[DFT (r2SCAN)] CuPdSb2Sr in P4/nmm: ħω_p = 3.95 eV, RMS Fermi velocity = 6.24 ×10⁵ m/s, resistivity–mean free path product (ρλ) = 20.8 ×10⁻¹⁶ Ω m², plasma frequency along the direction where it is lowest = 2.79 eV, highest plasma frequency ω_p in any direction = 4.42 eV, ρλ product along the best axis = 17.2 ×10⁻¹⁶ Ω m²
[r2SCAN+rVV10] Hg2S4Si in I-42m: calculated min. direct gap = 1.74 eV, calculated band-gap energy (incl. SOC) = 1.56 eV
[DFT (r2SCAN)] ClCu3S3Te in R3m: calculated volume deformation potential of the minimum direct band gap = 1.54 eV, B = 60.3 GPa
[DFT (r2SCAN)] ScMgRhAu in F-43m: ε′(633 nm) = -5.1, ε_2 at 633 nm = 6.3
[DFT (r2SCAN)] Ca4Pt7Ge6 in Im-3m: interband ε_2 at 3 eV = 9.2, interband ε_2 at 5 eV = 6.7
[DFT (r2SCAN)] Ca3IrZn in P21/c: ħω_p = 2.68 eV, RMS Fermi velocity = 3.22 ×10⁵ m/s, resistivity–mean free path product (ρλ) = 24.2 ×10⁻¹⁶ Ω m², plasma frequency along the direction where it is lowest = 2.18 eV, highest plasma frequency ω_p in any direction = 3.30 eV, ρλ product along the best axis = 16.3 ×10⁻¹⁶ Ω m²
[r2SCAN+rVV10 shifted to the HSE06 gap] PbAcCuS3 in P21/m: long-wavelength limit of the optical refractive index n_∞ = 2.65, electronic contribution to the dielectric constant = 7.00, n at 589 nm = 2.84, long-wavelength refractive-index anisotropy = 0.039, Δn at 589 nm = 0.070, photon energy hν at the 1 per micron onset of direct absorption = 2.67 eV
[r2SCAN+rVV10] CsLuNiSe3 in P21/m: average QTAIM atomic volume of Cs = 36.8 Å^3, average QTAIM atomic volume of Lu = 14.4 Å^3, average QTAIM atomic volume of Ni = 13.2 Å^3, average QTAIM atomic volume of Se = 34.6 Å^3